| Formula | Space group | System | Method | Remark | Result | experiment |
|---|---|---|---|---|---|---|
| Pd2ZrSb | P63/mmc | same cell size and shape as ZrNi2Sb | AM05 | - | DOS within ~0.2 eV of E_F 0.536 states/eV per atom | - |
| InSr4Si3 | Pmm2 | - | DFT (LDA) | - | DOS within ~0.2 eV of E_F 0.324 states/eV per atom | - |
| GaZn2Rh | P21/m | +0.5% (001) biaxial strain | DFT-PBEsol | - | DOS within ~0.2 eV of E_F 0.386 states/eV per atom; strain-induced change in total energy 0.411 meV/atom; avg. in-plane stress (+ = tension) 1.229 GPa | - |
| CoPb2PO6 | Fm-3m | - | MS-B86bl | - | DOS within ~0.2 eV of E_F 0.466 states/eV per atom; spin polarization ratio near the Fermi energy -91.29 %; highest spin moment of any atom 2.834 μ_B | - |
| niobium (Nb) | - | -3% strain applied along the [001] axis | PBEsol+SOC | - | DOS within ~0.2 eV of E_F 1.534 states/eV per atom; Fermi velocity averaged over the Fermi surface 5.442 10⁵ m/s; strain-induced change in total energy 7.842 meV/atom; uniaxial stress (tension positive) -4.408 GPa | - |
| In3ZnCo4 | P4/mmm | - | HISS | - | DOS within ~0.2 eV of E_F 0.173 states/eV per atom; G_VRH 98.94 GPa; Young's modulus E in the Hill approximation 248.1 GPa; elastic constant C11 272.1 GPa; elastic constant C12 115.2 GPa; elastic constant C13 113.9 GPa | - |
| NbMo2Te6 | C2/m | - | optB88-vdW | - | DOS within ~0.2 eV of E_F 0.284 states/eV per atom | - |
| Sc3Ag2 | I4/mmm | - | DFT-PBEsol | - | DOS within ~0.2 eV of E_F 1.178 states/eV per atom; G_VRH 33.80 GPa; Young's modulus E in the Hill approximation 88.18 GPa; elastic constant C11 102.5 GPa; elastic constant C12 63.89 GPa; elastic constant C13 64.21 GPa | - |
| VNi | P4/mmm | - | DFT (r2SCAN) | - | DOS within ~0.2 eV of E_F 0.864 states/eV per atom; Fermi velocity averaged over the Fermi surface 3.802 10⁵ m/s | - |
| CaBaSb | P4/nmm | - | PBEsol+D3(BJ) | - | DOS within ~0.2 eV of E_F 1.505 states/eV per atom | - |
| Ag7Ni2 | I4/mmm | started as Immm | DFT (r2SCAN) | - | DOS within ~0.2 eV of E_F 0.458 states/eV per atom; highest spin moment of any atom 0.585 μ_B; energy per atom referenced to the I4/mmm structure -71.77 meV/atom | - |
| VCr2CdO6 | R3 | +1% strain applied along the [11-20] axis | DFT-PBEsol | - | DOS within ~0.2 eV of E_F 0.496 states/eV per atom; spin polarization ratio near the Fermi energy 99.99 %; highest spin moment of any atom 2.502 μ_B; strain-induced change in total energy 0.636 meV/atom; uniaxial stress (tension positive) 2.038 GPa | - |
| FeRu2Hf3 | P4/mmm | pressurized to 12 GPa | SCAN+rVV10 | - | DOS within ~0.2 eV of E_F 0.263 states/eV per atom; spin polarization ratio near the Fermi energy 24.83 %; highest spin moment of any atom 0.797 μ_B | - |
| LiNi8 | I4/mmm | - | DFT-PBEsol | - | DOS within ~0.2 eV of E_F 1.538 states/eV per atom; spin polarization ratio near the Fermi energy -74.68 %; G_VRH 92.60 GPa; Young's modulus E in the Hill approximation 238.7 GPa; elastic constant C11 339.8 GPa; elastic constant C12 71.61 GPa | - |
| Hg2PoTe | P4/mmm | - | HSE12 | - | DOS within ~0.2 eV of E_F 0.436 states/eV per atom; Fermi velocity averaged over the Fermi surface 8.174 10⁵ m/s | - |
| AgPd2Mg | P4/mmm | - | AM05 | - | DOS within ~0.2 eV of E_F 0.345 states/eV per atom; Fermi velocity averaged over the Fermi surface 6.452 10⁵ m/s; G_VRH 43.86 GPa; Young's modulus E in the Hill approximation 118.2 GPa; elastic constant C11 174.5 GPa; elastic constant C12 85.00 GPa | - |
| merenskyite (palladium ditelluride) | - | +3% (10-10) biaxial strain | r²SCAN+SOC | - | DOS within ~0.2 eV of E_F 0.479 states/eV per atom; Fermi velocity averaged over the Fermi surface 5.574 10⁵ m/s; strain-induced change in total energy 10.35 meV/atom; avg. in-plane stress (+ = tension) 2.109 GPa | - |
| In2Sb2S3Te3 | P2/m | +2.4% shear, axes [100] and [010] | TM | - | DOS within ~0.2 eV of E_F 0.223 states/eV per atom | - |
| corundum-type titanium(III) oxide | R-3c | -1.5% strain applied along the [1-100] axis | DFT-PBEsol | - | DOS within ~0.2 eV of E_F 0.574 states/eV per atom; strain-induced change in total energy 1.795 meV/atom; uniaxial stress (tension positive) -3.440 GPa | - |
| strontium superoxide (SrO4) | C2/c | +3.6% shear, axes [100] and [010] | LAK | - | DOS within ~0.2 eV of E_F 1.000 states/eV per atom | - |
| palladium (Pd) | - | - | DFT (r2SCAN) | - | DOS within ~0.2 eV of E_F 2.190 states/eV per atom; Fermi velocity averaged over the Fermi surface 2.873 10⁵ m/s; G_VRH 46.20 GPa; Young's modulus E in the Hill approximation 127.9 GPa; elastic constant C11 215.6 GPa; elastic constant C12 168.6 GPa | shear modulus 43.44 GPa (fcc (A1)), Young's modulus 124 GPa (298 K), C11 234.1 GPa (0 K, adiabatic), C12 176.04 GPa (single crystal, 300 K) |
| CaPt2GaPb | P4/nmm | -2.4% biaxial strain in the (001) plane, other dimensions held | LAK | - | DOS within ~0.2 eV of E_F 0.437 states/eV per atom | - |
| Sn3In2Pd3 | R-3m | pressurized to 5 GPa | r²SCAN+rVV10+SOC | - | DOS within ~0.2 eV of E_F 0.333 states/eV per atom | - |
| NbFeIrNi | Pmmm | - | TPSS | - | DOS within ~0.2 eV of E_F 0.458 states/eV per atom; Fermi velocity averaged over the Fermi surface 4.160 10⁵ m/s; spin polarization ratio near the Fermi energy -57.27 %; highest spin moment of any atom 2.026 μ_B | - |
| Ir6VTi | P-6m2 | pressurized to 10 GPa | DFT (r2SCAN) | - | DOS within ~0.2 eV of E_F 0.505 states/eV per atom | - |
| In3PtPd2Ti3 | P-62m | +2.4% strain applied along the [0001] axis | HISS | - | DOS within ~0.2 eV of E_F 0.257 states/eV per atom; highest spin moment of any atom 1.064 μ_B | - |
| Cs2CaCu2S4 | C2/m | - | optB88-vdW | - | DOS within ~0.2 eV of E_F 0.795 states/eV per atom | - |
| MoW3Nb | Fmm2 | pressurized to 4 GPa | DFT (r2SCAN) | - | DOS within ~0.2 eV of E_F 0.411 states/eV per atom | - |
| SnIr7 | Fm-3m | - | r²SCAN+rVV10 | doubtful | DOS within ~0.2 eV of E_F 0.691 states/eV per atom | - |
| Pt7Pb | Fm-3m | on the lattice of Pt7Ge | DFT-PBEsol | - | DOS within ~0.2 eV of E_F 1.051 states/eV per atom; G_VRH 70.57 GPa; Young's modulus E in the Hill approximation 197.3 GPa; elastic constant C11 391.0 GPa; elastic constant C12 288.3 GPa; elastic constant C44 87.34 GPa | - |
| CdPtLa2Mg4 | Amm2 | - | DFT-PBEsol | - | DOS within ~0.2 eV of E_F 0.641 states/eV per atom; G_VRH 24.19 GPa; Young's modulus E in the Hill approximation 62.99 GPa; ν_H 0.302; longitudinal acoustic velocity (polycrystalline average) 3.821 km s⁻¹; transverse sound velocity v_t of the polycrystalline aggregate 2.035 km s⁻¹ | - |
| CuPt2Si | Fmmm | - | v2-sregTM | - | DOS within ~0.2 eV of E_F 0.277 states/eV per atom | - |